First-principles data

orthorhombic VMnI4 (space group Imma) by r2SCAN+rVV10 -> net spin moment 0.00 μB per atom
NiAs-type SnCu by r²SCAN -> ρ 8.14 g/cm^3, ΔE vs. competing phases 11 meV atom⁻¹, cohesive energy Ec 3.57 eV/atom, electronic DOS g(EF) 0.31 per eV per atom